- β-Si3N4 [P63/m], vacancy of Si, charge -3, spin 1/2, about Cs symmetry, nucleus: N with 2 Si at 1.62 Å, 3.04 Å from the atom with the most spin, mean of 2 alike: r2SCAN on HSE06 geometries quadrupole coupling eQVzz/h of ¹⁴N 0.85 MHz, net spin on the atom (in its Voronoi cell) 0.029 electrons
- gallium nitride (GaN), vacant Ga site complexed with a F dopant on a N site (VGa–FN), charge +1, spin 1, about Cs symmetry, nucleus: N with 3 Ga at 1.87 to 1.88 Å, 3.41 Å from the atom with the most spin: r2SCAN on HSE06 geometries (remark: the ground state is unsure) quadrupole coupling eQVzz/h of ¹⁴N -0.47 MHz, net spin on the atom (in its Voronoi cell) 0.210 electrons
- aluminum nitride (AlN), interstitial C atom (C_{i}), charge +1, spin 1/2, about Cs symmetry, nucleus: N with 4 Al at 1.86 to 1.91 Å, 3.73 Å from the atom with the most spin, mean of 2 alike: PBEsol on HSE06 geometries (remark: the sign means little, as η is near 1) quadrupole coupling eQVzz/h of ¹⁴N 0.33 MHz
- cubic boron nitride, nitrogen–boron divacancy (VN–VB), charge -1, spin 1/2, about Cs symmetry, nucleus: N with 3 B at 1.47 to 1.49 Å, 2.74 Å from the atom with the most spin, mean of 2 alike: r2SCAN on HSE06 geometries quadrupole coupling eQVzz/h of ¹⁴N -2.20 MHz, net spin on the atom (in its Voronoi cell) 0.113 electrons
- sinoite (disilicon dinitride oxide), vacant Si site complexed with a F dopant on an O site (VSi–FO), charge -2, spin 1/2, about C1 symmetry, nucleus: N with 2 Si at 1.62 Å, 3.11 Å from the atom with the most spin: PBEsol on HSE06 geometries (remark: the sign means little, as η is near 1) quadrupole coupling eQVzz/h of ¹⁴N -1.02 MHz